Simulation summary

Formula & Space group & Functional & Mean atomic volume [Å^3/atom] \\
\hline
Mo2Ge3 & C2/m & DFT (PBEsol) & 17 \\
Al4 Ni1 Pt1 Ru2 & P4/mmm & PET-OMat-S (machine-learned potential) & 13 \\